Calculated properties

As2Te2S (P-1) / r2SCAN+rVV10 / bulk modulus: 18 GPa
Au1 In6 Sr1 (P4/mmm, no. 123) / DFT (r2SCAN) / bulk modulus: 49 GPa
C1 Mg1 Ni1 Rh2 (P4/mmm, no. 123) / DFT (r2SCAN) / bulk modulus: 210 GPa
Cr2 Mn1 Mo1 O8 (Cmmm, no. 65) / r2SCAN+U / bulk modulus: 231 GPa
Mg4PdZn (I422) / DFT (r2SCAN) / bulk modulus: 62 GPa
Mg1 N2 Ti1 (I4₁/amd, no. 141) / DFT (r2SCAN) / bulk modulus: 231 GPa
Ag2 Ge1 Se4 Sn1 (Pmn2₁, no. 31) / r2SCAN+rVV10 / bulk modulus: 41 GPa
Ga1 Nb1 Rh1 (P6₃/mmc, no. 194) / DFT (r2SCAN) / bulk modulus: 205 GPa
BaLa2Mg9 (R-3m) / DFT (r2SCAN) / bulk modulus: 33 GPa
Y6MnSb2 (P-62m) / r2SCAN+rVV10 / bulk modulus: 60 GPa
O4 P1 Rh1 (Imma, no. 74) / DFT (r2SCAN) / bulk modulus: 125 GPa
Al1 Mn1 Ru1 Ti1 (F4̄3m, no. 216) / DFT (r2SCAN) / bulk modulus: 135 GPa
Sr2Ga2O5 (Pbca) / DFT (r2SCAN) / bulk modulus: 80 GPa
Pt1 Ru1 Si2 Y1 (I4̄m2, no. 119) / DFT (r2SCAN) / bulk modulus: 171 GPa
Ca3 Ni1 Pd2 Pt6 (R3̄m, no. 166) / DFT (r2SCAN) / bulk modulus: 144 GPa
Sr3Pt4Al4 (I-43m) / DFT (r2SCAN) / bulk modulus: 82 GPa